Simulation summary

compound	case	method	remark	result
CuCl2(001)	reaction Cu(py)2* + 2 Cl* → Cu vacancy + CuCl2(py)2(g) (py = pyridine) at a top Cu atom (originally bonded to 4 Cl), surface area of 1.67 nm² per cell	rev-vdW-DF2//r2SCAN+rVV10	not checked against measurements; a lower magnetic state may exist; a state may be metastable; its electronic state is in doubt	desorption energy of the volatile etch product 1.92 eV
gaseous GeCl	name: chlorogermylidyne radical	ωB97X-D3(BJ)	-	Hirshfeld charge on Ge 0.20 e; Hirshfeld charge on Cl -0.20 e; unpaired spin population on germanium from Hirshfeld analysis 0.90; unpaired spin population on chlorine from Hirshfeld analysis 0.10
OH-terminated amorphous HfO2 (6.7 OH nm⁻²)	reaction [C6H6N]* + MoCl5 → Cl* + [C6H6N]MoCl4 at a full inhibitor layer of aniline (bound by aniline + OH* → C6H6N* + H2O; 4.2 per nm²), A = 1.19 nm² per cell	rev-vdW-DF2//r2SCAN+rVV10	not checked against measurements; one patch of a glass that a learned potential made; the separated products may be too high	overall reaction energy, separated reactants to separated products -0.97 eV
a Ge dangling bond (backed by three Si) near the interface of SiO2 on relaxed Si0.75Ge0.25(001)	0.5 Å into the Si0.75Ge0.25 from interface 2, total charge +1, reaction: Ge-H + H in a bond of the channel → bare Ge + H2	HSE06 + transition-state theory with a kT/h prefactor	one path at one site in one model; the reactants have a lower arrangement; this method missed its lab check	log10 of the ZPE-corrected forward rate constant in s⁻¹ at 125 °C 2.4; log10 of the ZPE-corrected forward rate constant in s⁻¹ at 400 °C 6.9
gas-phase reaction e + Mn(O2CH)2 → Mn(O2CH) + O2CH⁺ + 2e with rearrangement of the cation	-	r2SCAN-D4//ωB97X-D3(BJ)	not checked against measurements	thermochemical threshold Eth(0 K) 12.35 eV
wurtzite GaN with Sc on 8.33% of the cation sites	(0001) film at 0% biaxial strain, one quasi-random Ga44Sc4N48 cell, lowest unconstrained path found for polarization reversal in 48 formula units	r2SCAN+rVV10	not checked against measurements	ferroelectric switching energy barrier 109.8 meV per formula unit
non-crystalline InGaZnO4	Ga atom (bonded to 4 O; 3.98 Å from the defect) at an O vacancy holding one H (charge -1; as H on metal; the missing O was bonded to 2 In and 1 Ga; nearest metals Ga at 2.1 Å, Ga at 2.3 Å, In at 2.6 Å, In at 2.8 Å and In at 3.5 Å)	r2SCAN	not checked against measurements; a learned potential made the glass; it may ionize in a larger cell; metals trap two of the electrons, and in HSE06 such forms are almost never as stable as charge +1; without the cell's charged background, about 0.2 eV higher per unit of positive charge; with the core hole its sign may differ	Ga 1s binding energy shift without final-state effects, relative to the Ga average in the defect-free film -0.08 eV; initial-state Ga 1s core-level binding energy shift relative to the same atom in the defect-free structure 0.10 eV
one Mg atom on free-standing graphene with a four-atom hole (one C and its three neighbours) whose 6 rim atoms each carry one H	-	HSE06+rVV10 on r2SCAN+rVV10 geometries	not checked against measurements; assumes that the spin changes freely	Eb for penetration through the sheet, from the landing site 1.08 eV
α-AlF3(11-20)	reaction Al* + NH3(g) → Al(NH3)* at a top Al atom (originally bonded to 5 F), 1.39 nm² cell	HSE06-D3(BJ)//r2SCAN+rVV10	not checked against measurements	ΔE_rxn for the ligand-uptake step -2.15 eV
amorphous SiO2 with a surface OH density of 4.1 nm⁻²	surface O atom (bonded to Si, and to Hf of the adsorbate; 0.5 Å below the adsorbate-free surface's top heavy atom) beside the adsorbed product of the step (O)2HfCl2* + H2O → (O)2HfCl(OH)* + HCl (earlier: HfCl4 binds at O-H and loses Cl as HCl, then the grafted group loses Cl as HCl to another O-H), surface concentration Γ = 0.69 nm⁻²	PBEsol ΔSCF on r2SCAN+rVV10 geometries	its lab check passed, but had no case like this; one small patch, and a learned potential made the glass; the surface is metastable, as it has a lower form; the product may have lower forms	O 1s BE (vs. E_vac of the adsorbate-free surface, one-point calibration to experiment) 537.10 eV; O 1s chemical shift referenced to the substrate's own O 1s line -1.06 eV
Si-H scission by HF (aq., SiH2(GeH3)-H cluster for SiGe)	3 extra explicit H2O, [etchant] = 1 M, associative pathway	ωB97M-V/C-PCM//B3LYP-D4	this method missed its lab check; the change with temperature is unreliable	log10(k_Eyring/s⁻¹) per bond at 80 °C with 1 mol/L etchant -2.3
monoclinic Ga2O3	Cu dopant on a Ga site (CuGa), charge 0, spin 1, on the Ga site with 6 O at a mean 2.00 Å, about Cs symmetry, nucleus: Ga with 6 O at 1.94 to 2.08 Å, 3.07 Å from the atom with the most spin, mean of 2 alike	r2SCAN on HSE06 geometries	-	⁶⁹Ga nuclear quadrupole coupling eQV_zz/h 10.5 MHz; spin-up minus spin-down electron count in the atom's Voronoi cell -0.002 electrons